Simulation summary

r²SCAN+rVV10 gives the band of the bend of OH bonded to Hf and Si (mixed with the Si-O stretch of O bonded to Hf and Si; 2 modes per cell) at the reacting site after the step O-HfCl3* + MeNH2 → O-HfCl2(NHMe)* + HCl (earlier: HfCl4 binds at O-H and loses Cl as HCl) on α-cristobalite SiO2(101) with 4.9 single silanols per nm² (1.6 nm² cell) (remark: such values missed their lab check in r2SCAN+rVV10; the product may have lower forms) a harmonic wavenumber (intensity-weighted mean) of 1035 cm-1 and a harmonic wavenumber with D in place of H of 982 cm-1.